a shorted capacitor of polar (Pca21) ZrO2 (001) between Pt(111) electrodes, 8 cation planes thick, fcc Pt strained to fit the film, abrupt single-domain model, polarization counted from cubic fluorite, at the interface that the polarization points away from | r2SCAN+rVV10 (remark: not checked against measurements; the electrode is strained by up to 5.3%; an electrode reconstructed) | 2D density of O(film)···Pt(electrode) close contacts 7.5 per nm² | minimum O(film)–Pt(electrode) interatomic distance d_min 1.98 Å | average contact length d_avg from oxygen in the film to platinum in the electrode 1.98 Å | 2D density of Zr(film)···Pt(electrode) close contacts 22.5 per nm² | minimum Zr(film)–Pt(electrode) interatomic distance d_min 3.40 Å | average contact length d_avg from zirconium in the film to platinum in the electrode 3.54 Å
Pt(001)/P4mm-KNbO₃(001)/Pt(001) junction in short circuit, 17 cation planes thick, ending in NbO2, fcc Pt strained to fit the film, abrupt single-domain model, at the interface that the polarization points toward | r2SCAN+rVV10 (remark: not checked against measurements) | 2D density of O(film)···Pt(electrode) close contacts 12.7 per nm² | minimum O(film)–Pt(electrode) interatomic distance d_min 2.23 Å | average contact length d_avg from oxygen in the film to platinum in the electrode 2.23 Å | 2D density of Nb(film)···Pt(electrode) close contacts 25.4 per nm² | minimum Nb(film)–Pt(electrode) interatomic distance d_min 2.87 Å | average contact length d_avg from niobium in the film to platinum in the electrode 2.87 Å
Pt(001)/P4mm-PbTiO₃(001)/Pt(001) junction in short circuit, 17 cation planes thick, ending in PbO, fcc Pt strained to fit the film, abrupt single-domain model, with Sr in place of all the outermost cations at its top interface, polarized away from the top interface, at the interface that the polarization points away from | r2SCAN+rVV10 (remark: not checked against measurements) | 2D density of O(film)···Pt(electrode) close contacts 6.6 per nm² | minimum O(film)–Pt(electrode) interatomic distance d_min 1.97 Å | average contact length d_avg from oxygen in the film to platinum in the electrode 1.97 Å | 2D density of Sr(film)···Pt(electrode) close contacts 33.2 per nm² | minimum Sr(film)–Pt(electrode) interatomic distance d_min 3.00 Å | average contact length d_avg from strontium in the film to platinum in the electrode 3.63 Å